Simulation summary

Q: What does PBE0-D3(BJ) give for the gas-phase reaction Se(OiPr)2 → SeH(OiPr) + Me2CO?
A: The imaginary frequency of the transition state (absolute value) is 525 cm-1, the length of the C-H bond being cleaved at the first-order saddle point is 1.245 angstrom, the length of the Se-O bond being cleaved at the first-order saddle point is 2.003 angstrom and the interatomic distance between selenium and hydrogen in the transition state, for the bond that forms is 1.756 angstrom.

Q: What does PBE0-D3(BJ) give for the gas-phase reaction WOBr4 + H2 → W(O)HBr3 + HBr?
A: The imaginary frequency of the transition state (absolute value) is 390 cm-1, the transition-state H-H bond length (bond being broken) is 0.918 angstrom, the length of the W-Br bond being cleaved at the first-order saddle point is 2.808 angstrom, the interatomic distance between bromine and hydrogen in the transition state, for the bond that forms is 1.855 angstrom and the interatomic distance between tungsten and hydrogen in the transition state, for the bond that forms is 1.882 angstrom.

Q: What does PBE0-D3(BJ) give for the gas-phase reaction SiH3F → SiH2 + HF?
A: The imaginary frequency of the transition state (absolute value) is 1209 cm-1, the length of the Si-H bond being cleaved at the first-order saddle point is 1.679 angstrom, the length of the Si-F bond being cleaved at the first-order saddle point is 1.964 angstrom and the interatomic distance between fluorine and hydrogen in the transition state, for the bond that forms is 1.135 angstrom.

Task: estimate the PBE0-D3(BJ) result for the gas-phase reaction NbO(OtBu)3 → NbO(OH)(OtBu)2 + Me2C=CH2.
Answer: imaginary frequency of the transition state (absolute value) 968 cm-1, length of the C-H bond being cleaved at the first-order saddle point 1.194 angstrom, length of the O-C bond being cleaved at the first-order saddle point 2.407 angstrom and interatomic distance between oxygen and hydrogen in the transition state, for the bond that forms 1.562 angstrom

Q: What does PBE0-D3(BJ) give for the gas-phase reaction GeMe3(NEtMe) → GeHMe3 + MeN=CHMe?
A: The imaginary frequency of the transition state (absolute value) is 668 cm-1, the length of the C-H bond being cleaved at the first-order saddle point is 2.080 angstrom, the length of the Ge-N bond being cleaved at the first-order saddle point is 2.011 angstrom and the interatomic distance between germanium and hydrogen in the transition state, for the bond that forms is 1.977 angstrom.

Q: What does PBE0-D3(BJ) give for the gas-phase reaction TiCp(OtBu)3 → TiCp(OH)(OtBu)2 + Me2C=CH2?
A: The imaginary frequency of the transition state (absolute value) is 1045 cm-1, the length of the C-H bond being cleaved at the first-order saddle point is 1.201 angstrom, the length of the O-C bond being cleaved at the first-order saddle point is 2.317 angstrom and the interatomic distance between oxygen and hydrogen in the transition state, for the bond that forms is 1.536 angstrom.

Q: What does PBE0-D3(BJ) give for the gas-phase reaction Al(iPr-amd)(CH3)2 → Al(CH3)3 + CH3CH(CH3)NCNCH(CH3)CH3 (iPr-amd: N,N'-diisopropylacetamidinate) (remark: a bond opens before this saddle, over an unknown barrier)?
A: The imaginary frequency of the transition state (magnitude) is 406 cm-1, the length of the breaking C-C bond at the TS is 2.152 angstrom, the transition-state Al–N bond length for the bond being broken is 1.894 angstrom and the Al-C separation at the saddle point for the nascent bond is 2.104 angstrom.

Q: What does PBE0-D3(BJ) give for the gas-phase reaction WMe6 + NH3 → WMe5(NH2) + CH4?
A: The imaginary frequency of the transition state (absolute value) is 1343 cm-1, the length of the N-H bond being cleaved at the first-order saddle point is 1.363 angstrom, the length of the W-C bond being cleaved at the first-order saddle point is 2.519 angstrom, the interatomic distance between carbon and hydrogen in the transition state, for the bond that forms is 1.339 angstrom and the interatomic distance between tungsten and nitrogen in the transition state, for the bond that forms is 2.168 angstrom.

Q: What does ωB97M-V give for the gas-phase reaction Ta(NtBu)(NEt2)3 + SiH4 → Ta(NtBu)H(NEt2)2 + SiH3(NEt2)?
A: The imaginary frequency of the transition state (absolute value) is 206 cm-1, the length of the Si-H bond being cleaved at the first-order saddle point is 1.620 angstrom, the length of the Ta-N bond being cleaved at the first-order saddle point is 2.183 angstrom, the interatomic distance between tantalum and hydrogen in the transition state, for the bond that forms is 2.031 angstrom and the interatomic distance between nitrogen and silicon in the transition state, for the bond that forms is 2.003 angstrom.

Task: estimate the PBE0-D3(BJ) result for the gas-phase reaction SiHMe(OEt)2 + HF → SiHMeF(OEt) + EtOH.
Answer: imaginary frequency of the transition state (absolute value) 472 cm-1, length of the F-H bond being cleaved at the first-order saddle point 1.277 angstrom, length of the Si-O bond being cleaved at the first-order saddle point 1.808 angstrom, interatomic distance between oxygen and hydrogen in the transition state, for the bond that forms 1.090 angstrom and interatomic distance between silicon and fluorine in the transition state, for the bond that forms 2.023 angstrom

Task: estimate the PBE0-D3(BJ) result for the gas-phase reaction La(NMe2)3 → LaH(NMe2)2 + MeN=CH2.
Answer: imaginary frequency of the transition state (absolute value) 133 cm-1, length of the C-H bond being cleaved at the first-order saddle point 2.553 angstrom, length of the La-N bond being cleaved at the first-order saddle point 2.621 angstrom and interatomic distance between lanthanum and hydrogen in the transition state, for the bond that forms 2.210 angstrom

Q: What does PBE0-D3(BJ) give for the gas-phase reaction Se(nPr)2 → SeH(nPr) + propene?
A: The imaginary frequency of the transition state (absolute value) is 1818 cm-1, the length of the C-H bond being cleaved at the first-order saddle point is 1.304 angstrom, the length of the Se-C bond being cleaved at the first-order saddle point is 2.772 angstrom and the interatomic distance between selenium and hydrogen in the transition state, for the bond that forms is 1.906 angstrom.

Task: estimate the PBE0-D3(BJ) result for the gas-phase reaction Pt(MeCp)(CH3)3 → Pt(CH3)2 + cyclo[C(CH3)CH(CH3)CHCHCH].
Answer: imaginary frequency of the transition state (magnitude) 511 cm-1, shortest Pt-C distance in the transition state (breaking bond) 2.347 Å, longest Pt-C distance in the transition state (breaking bond) 2.423 Å and r‡(C–C), forming bond 2.073 angstrom

Q: What does PBE0-D3(BJ) give for the gas-phase reaction VCp2 + HF → VCpF + CpH?
A: The imaginary frequency of the transition state (absolute value) is 919 cm-1, the length of the F-H bond being cleaved at the first-order saddle point is 1.181 angstrom, the length of the V-C bond being cleaved at the first-order saddle point is 3.027 angstrom, the interatomic distance between carbon and hydrogen in the transition state, for the bond that forms is 1.368 angstrom and the interatomic distance between vanadium and fluorine in the transition state, for the bond that forms is 2.030 angstrom.

Q: What does ωB97M-V give for the gas-phase reaction Zr(OMe)3(OiPr) → ZrH(OMe)3 + Me2CO?
A: The imaginary frequency of the transition state (absolute value) is 144 cm-1, the length of the C-H bond being cleaved at the first-order saddle point is 2.087 angstrom, the length of the Zr-O bond being cleaved at the first-order saddle point is 2.321 angstrom and the interatomic distance between zirconium and hydrogen in the transition state, for the bond that forms is 1.933 angstrom.

Q: What does PBE0-D3(BJ) give for the gas-phase reaction Sn(tBu)Cl3 → SnHCl3 + Me2C=CH2?
A: The imaginary frequency of the transition state (absolute value) is 1008 cm-1, the length of the C-H bond being cleaved at the first-order saddle point is 1.759 angstrom, the length of the Sn-C bond being cleaved at the first-order saddle point is 2.289 angstrom and the interatomic distance between tin and hydrogen in the transition state, for the bond that forms is 1.862 angstrom.

Q: What does PBE0-D3(BJ) give for the gas-phase reaction WO2HBr → WO2 + HBr?
A: The imaginary frequency of the transition state (absolute value) is 465 cm-1, the length of the W-H bond being cleaved at the first-order saddle point is 2.804 angstrom, the length of the W-Br bond being cleaved at the first-order saddle point is 2.707 angstrom and the interatomic distance between bromine and hydrogen in the transition state, for the bond that forms is 1.449 angstrom.

Q: What does PBE0-D3(BJ) give for the gas-phase reaction Si(NMe2)3(NiPr2) → Si(NHiPr)(NMe2)3 + propene?
A: The imaginary frequency of the transition state (absolute value) is 855 cm-1, the length of the C-H bond being cleaved at the first-order saddle point is 1.729 angstrom, the length of the N-C bond being cleaved at the first-order saddle point is 1.585 angstrom and the interatomic distance between nitrogen and hydrogen in the transition state, for the bond that forms is 1.129 angstrom.

Q: What does PBE0-D3(BJ) give for the gas-phase reaction SiMe4 + NH3 → SiMe3(NH2) + CH4?
A: The imaginary frequency of the transition state (absolute value) is 793 cm-1, the length of the N-H bond being cleaved at the first-order saddle point is 1.117 angstrom, the length of the Si-C bond being cleaved at the first-order saddle point is 2.455 angstrom, the interatomic distance between carbon and hydrogen in the transition state, for the bond that forms is 1.634 angstrom and the interatomic distance between silicon and nitrogen in the transition state, for the bond that forms is 1.907 angstrom.

Task: estimate the PBE0-D3(BJ) result for the gas-phase reaction Ge2H6 + NH3 → GeH3(NH2) + GeH4.
Answer: imaginary frequency of the transition state (absolute value) 155 cm-1, length of the N-H bond being cleaved at the first-order saddle point 1.055 angstrom, transition-state Ge-Ge bond length (bond being broken) 3.110 angstrom, interatomic distance between germanium and hydrogen in the transition state, for the bond that forms 2.356 angstrom and interatomic distance between germanium and nitrogen in the transition state, for the bond that forms 2.007 angstrom

Q: What does PBE0-D3(BJ) give for the gas-phase reaction Si(OEt)4 + H2O → Si(OH)(OEt)3 + EtOH?
A: The imaginary frequency of the transition state (absolute value) is 887 cm-1, the length of the O-H bond being cleaved at the first-order saddle point is 1.291 angstrom, the length of the Si-O bond being cleaved at the first-order saddle point is 1.827 angstrom, the interatomic distance between oxygen and hydrogen in the transition state, for the bond that forms is 1.129 angstrom and the interatomic distance between silicon and oxygen in the transition state, for the bond that forms is 1.882 angstrom.

Q: What does PBE0-D3(BJ) give for the gas-phase reaction AlH2(OiPr) → AlH2(OH) + propene?
A: The imaginary frequency of the transition state (absolute value) is 1812 cm-1, the length of the C-H bond being cleaved at the first-order saddle point is 1.326 angstrom, the length of the O-C bond being cleaved at the first-order saddle point is 1.994 angstrom and the interatomic distance between oxygen and hydrogen in the transition state, for the bond that forms is 1.319 angstrom.

Q: What does PBE0-D3(BJ) give for the gas-phase reaction Co(acac)3 + HF → CoF(acac)2 + Hacac (acac: acetylacetonato)?
A: The imaginary frequency of the transition state (absolute value) is 126 cm-1, the length of the F-H bond being cleaved at the first-order saddle point is 0.958 angstrom, the length of the Co-O bond being cleaved at the first-order saddle point is 3.025 angstrom, the interatomic distance between oxygen and hydrogen in the transition state, for the bond that forms is 1.485 angstrom and the interatomic distance between cobalt and fluorine in the transition state, for the bond that forms is 2.735 angstrom.

Q: What does PBE0-D3(BJ) give for the gas-phase reaction Si(iBu)Cl3 → SiHCl3 + Me2C=CH2?
A: The imaginary frequency of the transition state (absolute value) is 373 cm-1, the length of the C-H bond being cleaved at the first-order saddle point is 1.969 angstrom, the length of the Si-C bond being cleaved at the first-order saddle point is 2.029 angstrom and the interatomic distance between silicon and hydrogen in the transition state, for the bond that forms is 1.540 angstrom.

Task: estimate the PBE0-D3(BJ) result for the gas-phase reaction Mg(OiPr)2 → MgH(OiPr) + Me2CO.
Answer: imaginary frequency of the transition state (absolute value) 365 cm-1, length of the C-H bond being cleaved at the first-order saddle point 2.037 angstrom, length of the Mg-O bond being cleaved at the first-order saddle point 1.992 angstrom and interatomic distance between magnesium and hydrogen in the transition state, for the bond that forms 1.782 angstrom

Q: What does PBE0-D3(BJ) give for the gas-phase reaction GeMe3(iPr) → GeHMe3 + propene?
A: The imaginary frequency of the transition state (absolute value) is 964 cm-1, the length of the C-H bond being cleaved at the first-order saddle point is 1.645 angstrom, the length of the Ge-C bond being cleaved at the first-order saddle point is 2.409 angstrom and the interatomic distance between germanium and hydrogen in the transition state, for the bond that forms is 1.776 angstrom.

Task: estimate the PBE0-D3(BJ) result for the gas-phase reaction LiCp + H2O → Li(OH) + CpH.
Answer: imaginary frequency of the transition state (absolute value) 436 cm-1, length of the O-H bond being cleaved at the first-order saddle point 1.530 angstrom, length of the Li-C bond being cleaved at the first-order saddle point 2.465 angstrom, interatomic distance between carbon and hydrogen in the transition state, for the bond that forms 1.225 angstrom and interatomic distance between lithium and oxygen in the transition state, for the bond that forms 1.698 angstrom

Task: estimate the PBE0-D3(BJ) result for the gas-phase reaction Ni(EtCp)2 + H2 → Ni(EtCp)H + EtCpH.
Answer: imaginary frequency of the transition state (absolute value) 1029 cm-1, transition-state H-H bond length (bond being broken) 1.151 angstrom, length of the Ni-C bond being cleaved at the first-order saddle point 3.155 angstrom, interatomic distance between carbon and hydrogen in the transition state, for the bond that forms 1.306 angstrom and interatomic distance between nickel and hydrogen in the transition state, for the bond that forms 1.621 angstrom

Q: What does PBE0-D3(BJ) give for the gas-phase reaction Hf(NMe2)3(OEt) → Hf(NMe2)3(OH) + C2H4?
A: The imaginary frequency of the transition state (absolute value) is 1912 cm-1, the length of the C-H bond being cleaved at the first-order saddle point is 1.458 angstrom, the length of the O-C bond being cleaved at the first-order saddle point is 1.796 angstrom and the interatomic distance between oxygen and hydrogen in the transition state, for the bond that forms is 1.207 angstrom.

Q: What does PBE0-D3(BJ) give for the gas-phase reaction InMe2(NEt2) → InHMe2 + EtN=CHMe?
A: The imaginary frequency of the transition state (absolute value) is 716 cm-1, the length of the C-H bond being cleaved at the first-order saddle point is 1.684 angstrom, the length of the In-N bond being cleaved at the first-order saddle point is 2.313 angstrom and the interatomic distance between indium and hydrogen in the transition state, for the bond that forms is 1.904 angstrom.

Task: estimate the PBE0-D3(BJ) result for the gas-phase reaction P(OMe)3 + H2O → P(OH)(OMe)2 + MeOH.
Answer: imaginary frequency of the transition state (absolute value) 246 cm-1, length of the O-H bond being cleaved at the first-order saddle point 1.512 angstrom, length of the P-O bond being cleaved at the first-order saddle point 2.075 angstrom, interatomic distance between oxygen and hydrogen in the transition state, for the bond that forms 1.016 angstrom and interatomic distance between phosphorus and oxygen in the transition state, for the bond that forms 1.989 angstrom

Task: estimate the ωB97M-V result for the gas-phase reaction MoO2HF → MoO2 + HF (remark: the program warned about an electronic state).
Answer: imaginary frequency of the transition state (absolute value) 742 cm-1, length of the Mo-H bond being cleaved at the first-order saddle point 1.923 angstrom, length of the Mo-F bond being cleaved at the first-order saddle point 2.106 angstrom and interatomic distance between fluorine and hydrogen in the transition state, for the bond that forms 1.082 angstrom